DFT results

| Compound | Space group | System | Method | Remark | Result |
|---|---|---|---|---|---|
| V2N | P-31m | dissolved Cd, rich limits set by the pure elements or spontaneous vacancies, ignoring other compounds | PBEsol on r²SCAN geometries | not checked against measurements | equilibrium interstitial diffusion activation energy Q in the V-rich limit, measured from its lowest-energy site 4.90 eV; equilibrium interstitial diffusion activation energy Q in the N-rich limit, measured from its lowest-energy site 6.58 eV |
| Ti2N | P42/mnm | dissolved Ir, rich limits set by the pure elements or spontaneous vacancies, ignoring other compounds | optB86b-vdW on r²SCAN geometries | not checked against measurements; a lower, disordered structure isn't counted; this route is in doubt | equilibrium interstitial diffusion activation energy Q in the Ti-rich limit, measured from its lowest-energy site 2.02 eV; equilibrium interstitial diffusion activation energy Q in the N-rich limit, measured from its lowest-energy site 4.20 eV |
| WSi$_{2}$ (tungsten disilicide) | No. 139 | Nb solute, Δμ$_{i}$ ≤ 0 and vacancy E$_{f}$ ≥ 0 as the only bounds on the rich limits, no limits from other compounds | PBEsol on r²SCAN geometries | not checked against measurements; may not be converged with the cell's size; this route is in doubt | equilibrium interstitial diffusion activation energy Q in the W-rich limit, measured from its lowest-energy site 10.04 eV; equilibrium interstitial diffusion activation energy Q in the Si-rich limit, measured from its lowest-energy site 11.38 eV |
| TiN (titanium mononitride) | No. 225 | In solute, Δμ$_{i}$ ≤ 0 and vacancy E$_{f}$ ≥ 0 as the only bounds on the rich limits, no limits from other compounds | r2SCAN meta-GGA | not checked against measurements | equilibrium interstitial diffusion activation energy Q in the Ti-rich limit, measured from its lowest-energy site 11.03 eV; equilibrium interstitial diffusion activation energy Q in the N-rich limit, measured from its lowest-energy site 13.24 eV |
| TiSi (titanium monosilicide) | No. 62 | Sb solute, Δμ$_{i}$ ≤ 0 and vacancy E$_{f}$ ≥ 0 as the only bounds on the rich limits, no limits from other compounds | PBEsol on r²SCAN geometries | not checked against measurements | equilibrium interstitial diffusion activation energy Q in the Ti-rich limit, measured from its lowest-energy site 7.46 eV; equilibrium interstitial diffusion activation energy Q in the Si-rich limit, measured from its lowest-energy site 5.75 eV |
| ZrC (zirconium monocarbide) | No. 225 | Ta solute, Δμ$_{i}$ ≤ 0 and vacancy E$_{f}$ ≥ 0 as the only bounds on the rich limits, no limits from other compounds | RPBE on r²SCAN geometries | not checked against measurements | equilibrium interstitial diffusion activation energy Q in the Zr-rich limit, measured from its lowest-energy site 10.65 eV; equilibrium interstitial diffusion activation energy Q in the C-rich limit, measured from its lowest-energy site 11.53 eV |
| Hf (hafnium) | No. 194 | Be solute | RPBE on r²SCAN geometries | the same calculation in r2SCAN missed its lab check | Q$_{int}$ (equilibrium, from the most stable site) 1.68 eV |
| RhSi | Pnma | dissolved Cd, rich limits set by the pure elements or spontaneous vacancies, ignoring other compounds | PBEsol on r²SCAN geometries | not checked against measurements | equilibrium interstitial diffusion activation energy Q in the Rh-rich limit, measured from its lowest-energy site 4.74 eV; equilibrium interstitial diffusion activation energy Q in the Si-rich limit, measured from its lowest-energy site 4.68 eV |
| MoN | Pnma | dissolved Zn, rich limits set by the pure elements or spontaneous vacancies, ignoring other compounds | optB86b-vdW on r²SCAN geometries | not checked against measurements; the perfect host can distort, which makes this less sure; this route is in doubt | equilibrium interstitial diffusion activation energy Q in the Mo-rich limit, measured from its lowest-energy site 7.47 eV; equilibrium interstitial diffusion activation energy Q in the N-rich limit, measured from its lowest-energy site 8.54 eV |
| WN (tungsten mononitride) | No. 221 | Sn solute, Δμ$_{i}$ ≤ 0 and vacancy E$_{f}$ ≥ 0 as the only bounds on the rich limits, no limits from other compounds | PBEsol on r²SCAN geometries | not checked against measurements; this route is in doubt | equilibrium interstitial diffusion activation energy Q in the W-rich limit, measured from its lowest-energy site 5.89 eV; equilibrium interstitial diffusion activation energy Q in the N-rich limit, measured from its lowest-energy site 6.99 eV |
| IrSi | Pnma | dissolved Pt, rich limits set by the pure elements or spontaneous vacancies, ignoring other compounds | PBEsol on r²SCAN geometries | not checked against measurements | equilibrium interstitial diffusion activation energy Q in the Ir-rich limit, measured from its lowest-energy site 3.62 eV; equilibrium interstitial diffusion activation energy Q in the Si-rich limit, measured from its lowest-energy site 5.07 eV |
| VN (vanadium mononitride) | No. 187 | Ge solute, Δμ$_{i}$ ≤ 0 and vacancy E$_{f}$ ≥ 0 as the only bounds on the rich limits, no limits from other compounds | PBEsol on r²SCAN geometries | not checked against measurements | equilibrium interstitial diffusion activation energy Q in the V-rich limit, measured from its lowest-energy site 8.37 eV; equilibrium interstitial diffusion activation energy Q in the N-rich limit, measured from its lowest-energy site 10.66 eV |